First-principles data

Crystal	Space group	Theory	Mean atomic volume [Å3/atom]
SrMnIrO6	Pna21	DFT (r2SCAN)	11.8
Ga₂TlClF₆	Cm	DFT (r2SCAN)	15.3